gaseous LaCl3(C2H4), name: trichloro(ethylene)lanthanum; CCSD(T)//ωB97X-D3(BJ) (remark: not checked against measurements); vertical ionization energy 11.00 eV; adiabatic ionisation energy 9.73 eV; vertical electron affinity EA_v 0.79 eV; AEA 1.74 eV; vertical detachment energy of the anion 2.56 eV
H2 on defective single-layer MoS2 (unsupported), with 1 in 16 S sites of the top S layer vacant, undissociated, 0.72 molecules/nm²; r²SCAN+rVV10 (remark: not checked against measurements; at best metastable, as a reacted form is lower in r2SCAN+rVV10); adsorption energy E_ads (negative = exothermic) -0.03 eV
CO adsorbate on a bare m-ZrO2(-111) slab, undissociated, 0.75 molecules/nm²; HSE06-D3//r²SCAN+rVV10; adsorption energy E_ads (negative = exothermic) -0.54 eV
atomic H adsorbed on Ir(111) precovered with 5.8 O per nm², 1.03 nm² cell; r²SCAN+rVV10//rev-vdW-DF2 (remark: the same calculation in rev-vdW-DF2 missed its lab check on clean surfaces); ΔE_f (vs. H2(g)) -0.62 eV; adsorption energy penalty vs. the clean surface (positive = weaker binding) 0.00 eV
hydroxylated rutile SnO2(110) (4.7 terminal OH nm⁻², 4.7 bridging OH nm⁻²), reaction O-H* + Sn(NMe2)4 → O-Sn(NMe2)3* + HNMe2 (first ligand exchange), 1.29 nm² surface cell; r²SCAN+rVV10 (remark: this method missed its lab check on barriers; a barrierless path may exist; sensitive to the slab's thickness); energy barrier measured from the adsorbed state 0.10 eV; relative energy of the transition state (zero = separated reactants) -0.99 eV
polar orthorhombic (Pca21) HfO2 with V on 6.25% of the cation sites and N on 3.12% of the anion sites, zero stress, one Hf30V2O62N2 special quasirandom structure (SQS); r²SCAN+rVV10 (remark: not checked against measurements); computed electronic band gap (counting any defect levels) 2.31 eV
NiSi (#62), silicon-site molybdenum (MoSi); DFT-r2SCAN; QTAIM atomic charge q(Mo) 0.73 e; magnetic moment on the Mo atom 0.9 μB; relaxation volume 4.3 Å^3; minimum Mo-Ni distance 2.39 Å; minimum Mo-Si distance 2.64 Å
rearranged hydroxylated h-La2O3(0001) (OH-terminated) + 5.0 adsorbed HF/nm², 1.20 nm² surface cell; HSE06//r²SCAN+rVV10 (remark: a rebuilt layer, which a real surface needn't reach); vacuum level offset between the modified and unmodified surfaces (modified minus unmodified), referenced to the bulk-like region of the slab 0.75 eV
amorphous InGaZnO4 of low density (4.75 g/cm³), Ga atom (bonded to 4 O; 1.97 Å from the defect) at an O vacancy (charge 0; the missing O was bonded to 2 In, 1 Ga and 1 Zn; nearest metals Ga at 2.0 Å, Zn at 2.5 Å, In at 2.6 Å, In at 2.9 Å and Zn at 3.3 Å); LAK on r²SCAN geometries (remark: such values missed their lab check; a learned potential made the glass); ⁷¹Ga quadrupole coupling constant (C_Q) 20.8 MHz
polar orthorhombic (Pca21) ZrO2 with Sc on 12.5% of the cation sites and F on 6.25% of the anion sites, zero stress, one Zr28Sc4O60F4 special quasirandom structure (SQS); r²SCAN+rVV10 (remark: not checked against measurements); isotropic aggregate bulk modulus, (K_V + K_R)/2 204 GPa; polycrystalline shear modulus in the Hill approximation 104 GPa
2H-MoTe2, tellurium-site tin (SnTe); DFT-HSE06; highest stable charge q 0.00 e
free-standing θ-Al2O3(001) slab (C2/m) with 6 cation layers, 2×1 slab with H2O adsorbed on both sides, 5 per 34 Å² on each, indexed to a 11.8 × 2.9 × 5.6 Å cell; LDA on r²SCAN+rVV10 geometries (remark: not checked against measurements; some molecules are loosely bound and turn easily; sensitive to the arrangement of H); vacuum-level difference ΔE_vac between the two sides (absolute value) 0.01 eV
one Pt atom on free-standing single-layer h-BN with one missing B atom, under 2% biaxial tensile strain, at its landing site; r²SCAN+rVV10; Bader effective charge of Pt, positive for electron loss 0.79 e; m_Hirshfeld(Pt) 0.57 μB; total magnetization 1 μB; shortest Pt-N distance 1.91 Å
a-GaZnO (Ga:Zn = 1:5), O atom (bonded to 1 Ga and 2 Zn; 3.40 Å from the defect) at interstitial H (charge +1; as a hydroxyl; nearest metals Zn at 2.4 Å, Zn at 2.6 Å, Zn at 2.6 Å, Zn at 2.6 Å and Zn at 2.7 Å); HSE06 on r²SCAN geometries (remark: such values missed their lab check; a learned potential made the glass); ¹⁷O C_Q -4.98 MHz
normal-density amorphous SiO2 generated by bond switching, one CH4 molecule, in the ring of 7 Si and 7 O forming one cell's limiting constriction, whose centre lies 2.22 Å from the nearest atom of the undistorted network, shortest contact 2.11 Å for H···O; rev-vdW-DF2 on r²SCAN+rVV10 geometries (remark: not checked against measurements; the glass is a bond-switching model); percolation barrier for permeation through the glass, measured from the free gas 1.85 eV; E_a for diffusion (highest transition state on the easiest route through the glass vs. the most stable site) 2.17 eV
substitutional chlorine impurity (Cl_O) in an amorphous oxide of In and Zn in the atomic ratio 1:1; HISS (remark: a learned potential made the glass; not checked against measurements; the sites that gave a value needn't be typical); standard deviation across sites of the reaction energy ΔE for V_O (q = 0) + ½Cl2 → filled vacancy (q = +1) at E_F = E_CBM 0.57 eV; standard deviation across sites of the reaction energy ΔE for V_O (q = +2) + ½Cl2 → filled vacancy (q = +1) at E_F = E_CBM 0.75 eV
amorphous SiOₓ with x = 1.5 (modelled as Si44O66), reaction Si-Si + NH3 → Si-NH2 + H-Si of one molecule with one Si-Si bond, at the bond with the lowest transition state found; r²SCAN on r²SCAN+rVV10 geometries (remark: barely checked against measurements; the glass is a bond-switching model; probably about 0.2 eV too low, to judge by coupled cluster on molecules); barrier height from the molecule's lowest-energy configuration adjacent to the bond 1.21 eV
polar orthorhombic (Pca21) ZrO2 with Y on 6.25% of the cation sites and Nb on 6.25% of the cation sites, stress-free, one quasi-random Zr28Y2Nb2O64 cell; DFT (LDA) (remark: not checked against measurements); isotropic aggregate bulk modulus, (K_V + K_R)/2 219 GPa; polycrystalline shear modulus in the Hill approximation 107 GPa
GeHfOs (#189), r2SCAN-optimized geometry; HSE06 + Boltzmann transport with a constant relaxation time (remark: the same calculation in r2SCAN missed its lab check on Hall coefficients for a constant mean free path; a component's sign depends on the scattering that is assumed; so anisotropic that a polycrystal's value can lie far from the mean); weak-field ordinary Hall coefficient at 295 K with the magnetic field along the a axis 0.769 ×10⁻¹⁰ m³/C; weak-field ordinary Hall constant at 295 K for a c-axis field (positive if hole-like) -23.7 ×10⁻¹⁰ m³/C; direction-averaged ordinary low-field Hall coefficient R_H at 295 K (negative for electrons) -7.38 ×10⁻¹⁰ m³/C
dissociation of adsorbed Ta(CH3)Cl into adsorbed TaCl and CH3 on the Si-terminated TaSi2(10-12) surface; RPBE//rev-vdW-DF2 (remark: this method puts whole depositions too far uphill); energy of reaction with all species adsorbed separately -0.51 eV
4H-CSi, defect pair of a carbon-site vacancy and silicon-site germanium (VC–GeSi), 4H polytype, charge -1, spin 1/2, on the hexagonal site of C and the hexagonal site of Si, about C1 symmetry, nucleus: Ge with 3 C at 1.99 to 2.02 Å, part of the defect, 2.97 Å from the atom with the most spin; r²SCAN on HSE06 geometries; C_Q(⁷³Ge) 42.4 MHz; ∫(ρ↑ − ρ↓) dV over the atom's Voronoi cell 0.082 electrons
InP, indium-site iron (FeIn), charge state 0, 5 unpaired spins; HSE06 (partly with r²SCAN force constants) + T-matrix (remark: not checked against measurements; leaves out scattering by the defect's spin or reorientation); phonon frequency at the scattering resonance 3.0 THz
polar Pca2₁ phase of HfO2 with 6.25 cat.% Mg and compensating vacancies on 3.12% of O sites, σ = 0, one Hf30Mg2O62 SQS supercell, coherent polarization reversal with polar/spacer layer exchange; r²SCAN+rVV10 (remark: this method missed its lab check; another path to the same state is lower; real films switch at far lower fields); theoretical intrinsic coercivity from the steepest slope of the polarization-reversal path, forward 19.8 MV/cm; intrinsic coercive field for backward switching, from the steepest slope of the energy path 17.1 MV/cm
isolated Al⁰–Hf⁰ atom pair, lowest state found, referenced to the free atoms; scalar-relativistic CCSD(T) (remark: not checked against measurements); interaction potential at an internuclear distance of 0.7 Å 426.8 eV; interaction potential at an internuclear distance of 0.8 Å 267.0 eV
breakdown of CH3CH(CH3)NC(CH3)(O)NCH(CH3)CH3 already adsorbed on copper (111) into CH3CH(CH3)NC(CH3)O* and CH3CH(CH3)N*; optB88-vdW//rev-vdW-DF2 (remark: not checked against measurements); energy of reaction with all species adsorbed separately -1.90 eV
reaction MoO2Cl2* + Al* → MoO2Cl* + AlCl* on the Mo(110) surface; rev-vdW-DF2 (remark: the barrier may be too low, as DFT didn't follow the whole path); length of the breaking Mo-Cl bond in the transition state 3.08 Å; TS Cl···Al distance (bond formation) 3.02 Å; magnitude of the imaginary frequency at the transition state in the rigid-slab approximation 51 cm-1; net charge on the adsorbate at the saddle point (Bader partitioning) -1.92 e; zero-point energy correction to the forward activation energy -0.01 eV
wurtzite AlN (P63mc), N on Al's site, charge +3, spin 1/2, about Cs symmetry, nucleus: Al with 4 N at 1.86 to 1.89 Å, 1.88 Å from the atom with the most spin, mean of 2 alike; DFT-HSE06 (remark: the isotropic part lacks core polarization); ²⁷Al isotropic hyperfine coupling constant -29.8 MHz; ²⁷Al anisotropic hyperfine constant b (A∥ = a + 2b) 1.33 MHz
freestanding (11-20)-oriented α-Ga2O3 (corundum structure, R-3c) film 6 cation layers thick, orientation given for a 5.0 × 5.0 × 13.4 Å bulk cell, each surface carrying 2 adsorbed H2O per 39 Å²; LDA on r²SCAN+rVV10 geometries (remark: the same calculation in r2SCAN+rVV10 missed its lab check); surface energy γ (mean of both faces, relative to the crystal and free H2O at 0 K) 0.10 J/m²; average adsorption energy E_ads per H2O molecule, referenced to the clean slab (negative if favourable) -2.011 eV
a Ga dangling bond (backed by three N) near the interface of SiO2 on the polar faces of GaN, 0.7 Å into the GaN from interface 1, the Ga face, (0001), of GaN against SiO2, total charge +1, reaction: Ga-H + H on an anion → bare Ga + H2; DFT-r2SCAN (remark: one path at one site in one model; not checked against measurements); relative IS energy (reference: neutral dangling bond alone + H2 gas + hole at E_v of GaN) -2.30 eV; transition state (TS) energy with the zero set at the non-interacting neutral dangling bond, gas-phase H2 and GaN valence-band-edge hole -1.97 eV; E_FS relative to isolated DB⁰ + H2(g) + h⁺ at the GaN VBM -2.10 eV
polar Pca2₁ phase of Hf0.5Zr0.5O2 with 12.5 cat.% In and compensating vacancies on 3.12% of O sites, zero stress, one Hf14Zr14In4O62 SQS supercell, coherent switching, oxygen moving across the cation planes, Pbcm pathway; DFT-PBEsol (remark: not checked against measurements); polarization reversal barrier 172.0 meV per formula unit; reaction energy of polarization switching, E_final − E_initial, without dopant rearrangement 19.4 meV per formula unit; P_sp (half the switching charge along c) 71.0 μC/cm²
one chromium atom on free-standing graphene with a six-atom hole (one ring) whose 6 rim atoms each carry one hydrogen atom; HSE06+rVV10 on r²SCAN+rVV10 geometries (remark: not checked against measurements; assumes that the spin changes freely); ΔE‡ for passage through the sheet, relative to the landing site 1.76 eV
a-InGaO (In:Ga = 1:5), O atom (bonded to 1 In and 2 Ga; 2.70 Å from the defect) at interstitial H (charge -1; as a hydroxyl; nearest metals Ga at 2.6 Å, Ga at 2.6 Å, Ga at 2.7 Å, Ga at 2.8 Å and Ga at 2.8 Å); LAK on r²SCAN geometries (remark: such values missed their lab check; a learned potential made the glass; metals trap two of the electrons, and in HSE06 such forms are almost never as stable as charge +1; includes a lasting rearrangement of the glass); ¹⁷O C_Q 6.67 MHz